Simulation summary

Task: estimate the r2SCAN result for H_i near the SiO2/Si0.75Ge0.25(110) interface, Si0.75Ge0.25 coherently strained to Si (site 9.4 Å into the Si0.75Ge0.25 layer from interface 2, +1 charge state bonded to 1 Ge + 1 Si, -1 charge state bonded to 1 Si) (remark: one site in one model; a metastable level in HSE06; includes a wider rearrangement of the stack; the same calculation in HSE06 missed its lab check).
Answer: thermodynamic charge transition level ε(+1/0) referenced to the Si0.75Ge0.25 valence band maximum 0.44 eV